[r²SCAN molecular dynamics] initially clean Si(100)-p(2×2) (asymmetric dimers) with 0.8 HCl/nm² added, recoil ejection of H from the surface, individual trajectory of hydrogen recoiling perpendicularly outward from 0.49 Å below the slab's highest atom, initial kinetic energy 3.683 eV, 1 H–Si bond to the surface, 0 K, 1.18 nm² cell: kinetic energy of the hydrogen atom's motion normal to the surface at 2.14 fs into the trajectory = 2.58 eV, kinetic energy of the hydrogen atom's motion normal to the surface at 4.97 fs into the trajectory = 1.16 eV, kinetic energy of the hydrogen atom's motion normal to the surface at 9.22 fs into the trajectory = 0.50 eV, kinetic energy of the hydrogen atom's motion normal to the surface at 15.28 fs into the trajectory = 0.25 eV